## BaCa$_{2}$O$_{2}$S$_{2}$Sr (P3m1, #156)
MVS results
m$_{e}$*: 0.42 m_e

## S$_{3}$SeTl$_{3}$V (R3m, #160)
r2SCAN+SOC results
remark: doubtful
m$_{e}$*: 1.28 m_e

## Ra3Sr3S2O4 (P-1)
r2SCAN results
density: 6.043 g/cm3
avg. NN distance r$_{NN}$: 2.637 Å
unit cell dimension a: 6.930 Å
lattice parameter b: 7.051 Å
c-axis lattice parameter: 7.159 Å
mean S–neighbor distance (6 nearest neighbors): 3.070 Å

## BaNNi$_{2}$Si$_{2}$ (I4/mmm, #139)
HSE06 results
remark: without LO-TO splitting
highest phonon wavenumber at q = 0 (without LO–TO splitting): 915 cm^-1

## Ba$_{2}$CaNbO$_{9}$SrTa (P3m1, #156)
r2SCAN+D3(BJ) results
max. Γ phonon freq. (computed cell): 859.7 cm^-1

## Al$_{3}$CuTa$_{2}$ (R-3m, #166)
EAM (force field) results
remark: doubtful: it relaxed to a cell whose proportions differ from the given one's by over 8%
Voigt–Reuss–Hill shear modulus: 33.13 GPa
Young's modulus (Voigt–Reuss–Hill average): 90.77 GPa
single-crystal elastic constant C11: 154.2 GPa
single-crystal elastic constant C12: 91.31 GPa
single-crystal elastic constant C13: 93.57 GPa
single-crystal elastic constant C33: 186.5 GPa

## Cu$_{2}$Na (Fd-3m, #227)
PBEsol results
atomic volume: 15.0 Å³/atom

## BaCuGe3 (I4mm)
rev-vdW-DF2 results
formation energy from the elements: -0.37 eV per atom